DFT results

PdN2O6, neutral N vacancy in a sheet, 36-atom cell | PBEsol+SOC (remark: doubtful) | IP 6.75 eV
Tl5BiTe4 (C2/m), (110) slab, 8.8 Å thick film | r2SCAN meta-GGA | IP 4.67 eV
CuBiO3 (P21/c), (001) slab, 16.7 Å thick film | DFT (PBEsol) | IP 5.35 eV
Ag2SnTiS4 (Pmn21), (110) surface, 10.5 Å film | r2SCAN meta-GGA | IP 5.70 eV
InGa3P2As2 (Cm), (010) slab, 8.0 Å thick film | BLYP+D3 | IP 4.81 eV
PbSn2S2Se (Cmc21), (110) slab, 11.3 Å thick film | HISS (remark: doubtful: the cell's symmetry or starting geometry may have kept it from a lower structure) | IP 5.28 eV
Sc2Sb2Se3Te3 (Cm), sheet, 2 layers | r2SCAN+D3(BJ) (remark: doubtful) | IP 4.13 eV
L-Mg2NF, (110) slab, 8.9 Å thick film | TASK | IP 3.58 eV
Cd5S3Se2 (Immm), (100) slab, 3.9 Å thick film | DFT-LDA | IP 5.76 eV
BaMg2S3 (Immm), (010) slab, 7.7 Å thick film | HSE06 hybrid DFT | IP 5.07 eV
Ra2Sn (Fm-3m), (111) slab, 14.7 Å thick film | r2SCAN+SOC | IP 2.06 eV
MgCd2SSe2 (Cmc21), (010) slab, 3.6 Å thick film | PBEsol+D3 | IP 5.91 eV